[MS-B86bl] Ag2BiGaO4 (space group P-3m1): hole effective mass (harmonic mean over directions) = 1.679 m_e
[hybrid DFT (HSE06)] MgTaNi2 (space group P4/mmm): near-Fermi-level density of states (DOS, window half-width ≈ 0.2 eV) = 0.280 states/eV per atom, average band velocity magnitude at EF = 6.379 10⁵ m/s
[MACE-MPA-0 (machine-learned potential)] Ir2PtCuAl4 (space group C222): E_f = -0.77 eV/atom
[DFT (r2SCAN)] Hg5Sn3Se8 (space group R-3m): wavenumber of the lowest-lying optical phonon at the Brillouin zone centre (negative if imaginary) = 37.90 1/cm